Simulation summary

Task: estimate the r2SCAN result for Co3Si [#221].
Answer: density of electronic states g(E) within roughly 0.2 eV on either side of the Fermi level 0.796 states/eV per atom, average electron speed at the Fermi level 3.421 10⁵ m/s, spin polarisation of the electronic states near the Fermi level -44.31 % and highest spin magnetic moment among all atomic sites 1.580 μ_B

Q: What does r2SCAN give for the (100) surface of LaPtAuSi2 [P4/nmm] (10.8 Å film)?
A: The mean nearest-neighbor separation is 2.612 Å, the film thickness t from the outermost nuclear positions is 8.832 Å and the minimum interatomic distance is 2.397 Å.

Q: What does rev-vdW-DF2 give for the In2Al3PAs4(010) surface [#8] (8.2 Å thick)?
A: The valence band maximum below the vacuum level is 5.4 eV.

Task: estimate the r2SCAN result for the ScTi3(001) surface [#63] (9.3 Å thick).
Answer: mean nearest-neighbor separation 2.762 Å, film thickness t from the outermost nuclear positions 7.716 Å and minimum interatomic distance 2.701 Å

Q: What does PET-OMat-S (machine-learned potential) give for ScMnGe [#139]?
A: The Hill-averaged shear modulus GH is 55.62 GPa, the VRH-averaged elastic modulus E is 139.3 GPa, the C11 is 141.1 GPa, the C12 is 85.53 GPa, the C13 is 56.96 GPa and the C33 is 162.9 GPa.

Q: What does HSE06 give for the (100) surface of Ag2AlBSe4 [I-4] (5.8 Å film)?
A: The valence band maximum below the vacuum level is 6.4 eV.

Task: estimate the HISS result for a sheet of BSe.
Answer: valence band maximum below the vacuum level 6.6 eV

Q: What does PBEsol give for a neutral Sn-on-Rh antisite (site 1 of 3) in Sr2Rh4Ga3Sn [P-4m2] (30-atom cell)?
A: The density of electronic states g(E) within roughly 0.4 eV on either side of the Fermi level is 0.507 states/eV per atom.